Computed values

r²SCAN+rVV10 gives monoclinic Cu3PdSbSe5 (space group P21/m) a volume of 21.3 Å³ per atom.